First-principles data

According to r²SCAN+rVV10, orthorhombic BaCu2Sb4 (barium copper antimonide) (Fddd) has a principal EFG component Vzz at the Ba site of 7.53 ×10²¹ V/m², an EFG asymmetry parameter η at the Ba site of 0.07, a Ba quadrupolar coupling magnitude of 42.9 MHz, a highest nuclear quadrupole resonance frequency of barium of 21.5 MHz, a principal EFG component Vzz at the Cu site of 2.23 ×10²¹ V/m² and an EFG asymmetry parameter η at the Cu site of 0.17. At the r²SCAN level, Ba2Ag3In5 (P-4m2) shows a real part ε1 of the complex permittivity for 633 nm light of -5.2 and an absorptive part ε2 of the complex permittivity for 633 nm light of 17.